Q: What does r2SCAN give for CoRhGe2 (space group Pmc2_1)?
A: The 3d-projected local density of states at the Fermi level per eV per cobalt atom is 0.29, the 4d-projected local density of states at the Fermi level per eV per rhodium atom is 0.42, the 4s-projected local density of states at the Fermi level per eV per germanium atom is 0.016 and the 4p-projected local density of states at the Fermi level per eV per germanium atom is 0.094.